First-principles data

Within B2GP-PLYP-D3(BJ)//ωB97X-D3(BJ), gaseous Cu(nacnac)(CNMe) (name: (N,N'-dimethyl-2,4-pentanediiminato)(methyl isocyanide)copper) (remark: not checked against measurements; the ion is at best metastable) is found to have an anion vertical detachment energy of 0.35 eV.